Calculated properties

orthorhombic Ga2SnO4 (space group Ama2) by r²SCAN => spontaneous polarization 102 μC/cm2, ferroelectric switching barrier (upper bound) 180 meV/atom, upper limit on the depth of the polar energy well 180 meV/atom, intrinsic coercive field Ec (upper bound) 57.7 MV/cm, excess energy of the non-polar reference phase over the polar crystal 180 meV/atom
orthorhombic Li2Si2O5 (space group Ccc2) by r²SCAN => per-axis rms displacement of Li atoms from equilibrium at 0 K 0.080 Å, per-axis rms displacement of Si atoms from equilibrium at 0 K 0.041 Å, per-axis rms displacement of O atoms from equilibrium at 0 K 0.058 Å
orthorhombic BaLa2Ti3O10 (space group Cmcm), holes by r²SCAN + SOC => Seebeck coefficient S at T = 900 K and doping concentration 1e+18 cm⁻³ 834 uV/K, Seebeck coefficient S at T = 900 K and doping concentration 1e+19 cm⁻³ 636 uV/K, Seebeck coefficient S at T = 900 K and doping concentration 1e+20 cm⁻³ 438 uV/K, Seebeck coefficient S at T = 900 K and doping concentration 1e+21 cm⁻³ 242 uV/K
CaAs3 (space group P-1), holes by r²SCAN + SOC (remark: The undoped crystal's own electrons and holes change the coefficient by 10 μV/K or more up to 10¹⁹ per cm³ at 300 K, up to 10²⁰ at 600 K and up to 10²⁰ at 900 K, and the second set's often at heavier doping and lower temperature too. Those values, of which some even have their sign reversed, hang on the overlap, and on giving electrons and holes the same relaxation time. r2SCAN can close a real gap) => Seebeck coefficient S at T = 300 K and doping concentration 1e+18 cm⁻³ 14 uV/K, Seebeck coefficient S at T = 300 K and doping concentration 1e+19 cm⁻³ 58 uV/K, Seebeck coefficient S at T = 300 K and doping concentration 1e+20 cm⁻³ 104 uV/K, Seebeck coefficient S at T = 300 K and doping concentration 1e+21 cm⁻³ 32 uV/K
tetragonal Pt2CuAl (space group P4/mmm) by PBEsol + SOC => phonon energy at 50% accumulation of the 77 K electrical resistivity 9.1 meV
tetragonal Rb2CaH4 (space group I4/mmm) by r²SCAN => Δa/a (%) per 1% ΔV/V 0.32, per cent change in c-axis length for a unit-cell volume change of 1 per cent 0.36
epsilon-TiO by r²SCAN+U => calculated energy gap 0.00 eV
orthorhombic Al5Sb3Te3 (space group Pmm2), at T = 300 K by r²SCAN+rVV10 => phonon frequency below which 50% of the heat is carried for a grain size of 100 nm 61 1/cm, phonon frequency below which 90% of the heat is carried for a grain size of 100 nm 111 1/cm